DFT results

Formula & Case & Theory & Remark & E$_{mix}$ (reference: HfSeS and HfTeS sheets of the same type) [meV per atom] \\
\hline
Hf3TeSe2S3 & sheet & MACE-MPA-0 (machine-learned potential) & - & -1.811 \\
Hf2TeSeS2 & sheet & HSEsol & doubtful: it includes the strain energy of another functional's geometry & 1.070 \\